Task: estimate the DFT (PBEsol) result for YSc3Cu4 in No. 123.
Answer: elastic modulus C33 134.7 GPa, elastic modulus C44 42.56 GPa, isotropic Poisson ratio (VRH) 0.315, longitudinal wave velocity of the polycrystalline aggregate 5.014 km s⁻¹, aggregate shear-wave velocity V_S 2.608 km s⁻¹ and elastic-constant Debye temperature T_D 335.2 K